Task: estimate the scalar-relativistic r2SCAN result for a single gas-phase pair of neutral Se and Pb atoms (lowest electronic state identified).
Answer: relative energy E_rel of the second-lowest vs. the lowest electronic configuration found at 0.9 Å 0.93 eV

Task: estimate the PBEsol result for Ba3Al2Ge2 [Immm] (r2SCAN-relaxed structure, a < b < c).
Answer: average Fermi velocity 3.64 ×10⁵ m/s

Task: estimate the PBE0-D3(BJ)//ωB97X-D3(BJ) result for the gas-phase dissociative ionization e⁻ + AlMeI2 → AlMeI + I⁺ + 2 e⁻ (remark: not checked against measurements).
Answer: thermochemical threshold Eth(0 K) 13.85 eV

Q: What does DD-r2SCAN give for the Sb(Si) defect in beta-silicon nitride (N↑ − N↓ equivalent to 1 μB at q = 0 and 0 μB at q = -1, higher-lying local minimum at q = 0) (remark: it has rearranged away from the named sites; one charge is never the lowest (negative U))?
A: The configuration coordinate displacement ΔQ for the 0/-1 transition is 1.11 amu^½ Å and the largest atom displacement on changing charge state, 0/-1 is 0.11 Å.